Computed values

Calculations on the CH3C(CH2)OH/W(110) adsorption system with rev-vdW-DF2 yield a shortest C–W bond length between adsorbate and surface of 2.18 angstrom, a shortest H–W bond length between adsorbate and surface of 2.06 angstrom, a shortest O–W bond length between adsorbate and surface of 2.26 angstrom, an intra-adsorbate C–H bond length of 1.16 angstrom, a longest C-C bond length in the adsorbate of 1.52 angstrom and an intra-adsorbate C–O bond length of 1.49 angstrom.